DFT results

PBEsol gives Hg substituting for In in indium gallium nitride (In6GaN7) [R-3, no. 148] (1 out of 12) a substitution energy of 2.74 eV.